Calculated properties

A Ga atom (bonded to 4 O; 3.98 Å from the defect) at interstitial H (charge +1; as a hydroxyl; nearest metals Zn at 2.3 Å, Zn at 2.6 Å, Zn at 2.6 Å, Zn at 2.7 Å and Ga at 2.8 Å) in non-crystalline InGaZnO4 was studied in r2SCAN (remark: not checked against measurements; a learned potential made the glass; without the cell's charged background, about 0.2 eV higher per unit of positive charge; with the core hole its sign may differ), where its initial-state Ga 1s core-level binding energy shift relative to the Ga average in the defect-free film equals 0.09 eV and its defect-induced initial-state shift in the Ga 1s binding energy of the same atom equals 0.04 eV.